Computed values

| Formula | Symmetry | Theory | Longest Co bond length in the first coordination shell [Å] |
|---|---|---|---|
| WCo7 | Pmm2 | DFT-PBE | 2.651 |